First-principles data

| Crystal | Symmetry | Case | Theory | Remark | Result |
|---|---|---|---|---|---|
| AuIr3Y4 | P4/mmm | - | BEEF-vdW | - | density of states within about 0.4 eV of the Fermi level 0.530 states/eV per atom |
| InIrO4 | I41md | neutral vacancy on the iridium sublattice, 24-atom cell | TM | - | density of states within about 0.4 eV of the Fermi level 0.549 states/eV per atom |
| Ag2Ni4Mg5Li7 | Cm | - | PBEsol | - | density 3.865 g/cm³; mean distance to the nearest neighbour 2.593 Å; lattice constant a 17.69 Å; lattice constant b 4.399 Å; lattice constant c 7.454 Å; β of the conventional cell 113.2 ° |
| AlAgAu2Te4 | I-42m | manganese substituting for gold, 1 in 8 | r²SCAN | - | substitution energy -1.20 eV |
| Pt5Mg2AsP | P4mm | - | LAK | doubtful: the cell and its end members may not have kept one structure | energy of mixing from Mg2Pt5P2 and Mg2Pt5As2 in the P4/mmm structure 4.721 meV/atom |
| AgCd2AlSe4 | I-42m | - | PBEsol | - | elastic constant C13 49.60 GPa; elastic constant C33 67.08 GPa; elastic constant C44 23.28 GPa; Poisson's ratio (Hill average) 0.364; longitudinal speed of sound in a polycrystal 3.826 km/s; transverse speed of sound in a polycrystal 1.767 km/s |
| Au3Pd2Ca2 | C2/m | (001) face, 12.8 Å film | PET-OMat-S (machine-learned potential) | - | surface energy 0.95 J/m² |
| Co4RuZr5 | P4/mmm | (110) face, 9.0 Å film | PBEsol | - | density of states within about 0.2 eV of the Fermi level 0.749 states/eV per atom; largest spin moment on one atom 0.000 μB |
| Al4NP2As | Pmm2 | indium substituting for aluminum (site 2 of 4), 1 in 16 | HSE06 | - | theoretical widest gap near the Fermi level 1.403 eV; theoretical gap between filled and empty levels 1.403 eV |
| BiSnCuSe3 | P21/m | - | r²SCAN | - | volume 26.2 Å³ per atom |
| MoZr2B6 | P6/mmm | - | PBEsol | - | energy of formation -0.82 eV per atom |
| stannite ZnCu2GeS4 | - | silicon substituting for copper, 1 in 10 | PBEsol | - | substitution energy 2.48 eV |
| Pd4Yb3 | R-3 | calcium substituting for ytterbium, 1 in 12 | HSE12 | - | density of states within about 0.4 eV of the Fermi level 0.300 states/eV per atom |
| Cs4HClBr2 | P2/m | - | PBEsol+D3(BJ) | - | theoretical widest gap near the Fermi level 3.116 eV; theoretical gap between filled and empty levels 3.116 eV |
| CaLa2RuO6 | P21/c | neutral Ca-on-Ru antisite, 40-atom cell | HSE06 | - | theoretical gap between filled and empty levels 0.036 eV; net spin moment of the cell 8 μB; largest spin moment on one atom 1.855 μB |
| V3PtN | C2/m | (100) surface, 17.6 Å film | HSE06 | doubtful: it includes the strain energy of another functional's geometry | surface energy 2.70 J/m² |